First-principles data

DFT-HSE06 run on KNa2P3O6N3H3·2H2O in No. 2 finished: computed min. direct gap = 6.72 eV, computed Eg (with SOC) = 6.67 eV
DFT-HSE06 run on AgZnF5 in No. 2 finished: computed min. direct gap = 1.65 eV, computed Eg (with SOC) = 1.43 eV
DFT-HSE06 run on CuAlSeS in No. 9 finished: computed min. direct gap = 2.69 eV, computed Eg (with SOC) = 2.68 eV
DFT-HSE06 run on 8H-carborundum finished: computed min. direct gap = 3.85 eV, computed Eg (with SOC) = 2.65 eV [measured: band gap 2.86 eV (8H, indirect, exciton gap); SiC (3C, F-43m): smallest direct gap 5.8 eV (X5v-X1c critical point transition, assigned with band calculation, reflectivity)]
DFT-r2SCAN run on Rb2LiFeH6 in No. 164 finished: computed min. direct gap = 1.30 eV
DFT-HSE06 run on BiCr2GeO8 in No. 65 finished: computed min. direct gap = 0.38 eV
r2SCAN+rVV10 run on ordered La2Se0.5S2.5 in No. 71 finished: computed min. direct gap = 1.13 eV
DFT-HSE06 run on AgCoScF6 in P-31c finished: computed min. direct gap = 4.75 eV
r2SCAN+U run on Rb3U2O7 in No. 63 finished: computed min. direct gap = 1.46 eV, computed Eg (with SOC) = 1.16 eV
r2SCAN+rVV10 run on BiCl3 in Pnma finished: computed min. direct gap = 3.82 eV, computed Eg (with SOC) = 2.92 eV
DFT-HSE06 run on Chevrel-phase YbMo6S8 finished: computed min. direct gap = 0.08 eV
DFT-HSE06 run on Na2SrCoV2O8 in No. 14 finished: computed min. direct gap = 3.83 eV